{"compound": "hydroxylated α-cristobalite SiO2(101) (single silanols, 4.9 OH/nm²)", "system": "N atom (in C6H14NSi; bonded to 2 C and Si; accepting an H bond from O) of the adsorbed product of the step O-H* + SiMe3(NC4H8) → O-SiMe2(NC4H8)* + CH4, surface coverage 0.61 nm⁻²", "method": "PBEsol ΔSCF on r²SCAN+rVV10 geometries", "remark": "not checked against measurements; the product may have lower forms", "core-level N 1s binding-energy shift (relative to N bonded to 2 C and Si in gaseous SiMe3(NC4H8)) [eV]": 0.93}